DFT results

Q: What does HSE06 give for an O vacancy with added N near the interface of amorphous Al2O3 on amorphous In3GaZn2O8 (6.7 Å into the amorphous In3GaZn2O8 from interface 2) (remark: one site in one model; the defect moves or rebonds away from this site; a lower structure may be missing; not checked against measurements)?
A: The energy required to remove the N atom to a free neutral atom at fixed defect charge +2 is 1.28 eV and the energy gain on capture of a free N atom (positive if bound), Fermi level at the a-In$_{3}$GaZn$_{2}$O$_{8}$ conduction band minimum is 2.49 eV.